Simulation summary

Within r²SCAN, CaMn6Ge6 (space group P6/mmm, hexagonal) is found to have an E_form of -0.20 eV atom⁻¹.
Within r²SCAN, MgCu4Zn8 (space group I4/m, tetragonal) is found to have a real relative permittivity (n² − k²) at 633 nm of -7.8 and an imaginary permittivity ε″ at 633 nm of 28.
Sc3MgPt2 (space group P4/mmm, tetragonal) was studied in r²SCAN, where its average Bader volume of Sc equals 11.9 Å3, its average Bader volume of Mg equals 18.1 Å3 and its average Bader volume of Pt equals 29.2 Å3.
Within r2SCAN+rVV10 shifted to the HSE06 gap, K8Bi2Te (space group Immm) is found to have a refractive index for 589 nm light polarised parallel to the a-axis of 2.96, a refractive index along the b axis at 589 nm of 2.92 and a real part of the refractive index for E ∥ c at 589 nm of 3.14.
Within r²SCAN, Cu2SiS3 (space group Imm2, orthorhombic) is found to have an electron effective mass m_e* along the a direction of 0.19 mₑ, an electron m* (∥ b) of 0.78 mₑ and an electron effective mass along the c axis of 3.5 mₑ.
LaPt3Al2 (space group P6/mmm, hexagonal) was studied in r²SCAN, where its ε_2^inter(3 eV) equals 6.4 and its ε_2^inter(5 eV) equals 11.
Y2MgZr3N6 (space group C2/m, monoclinic) was studied in r²SCAN, where its mean Bader charge on yttrium atoms equals 1.85 e, its mean Bader charge on magnesium atoms equals 1.72 e, its mean Bader charge on zirconium atoms equals 2.16 e and its mean Bader charge on nitrogen atoms equals -1.99 e.
Sc2Ir2Ga (space group Immm, orthorhombic) was studied in r²SCAN, where its closest Ir–Ga contact distance equals 2.52 angstrom and its closest Sc–Ir contact distance equals 2.76 angstrom.
Within r2SCAN+rVV10, C18H22N2O6 (space group C2) is found to have an elastic constant C44 of 5.1 GPa, an elastic constant C55 of 5.5 GPa, an elastic constant C66 of 3.8 GPa, an elastic constant C15 of 1.0 GPa, an elastic constant C25 of -2.0 GPa and an elastic constant C35 of -1.7 GPa.
Sr2CeTa2N6 (space group I4/mmm) was studied in r²SCAN, where its V/N equals 14.9 Å^3/atom.
Within HSE06, Cs3InV2Cl9 (space group C2/m) is found to have a computed bandgap energy of 0.94 eV.
Within r²SCAN, Cu2AuGa (space group I-4m2, tetragonal) is found to have a maximum ρλ over the transport axes of 8.32 ×10⁻¹⁶ Ω m².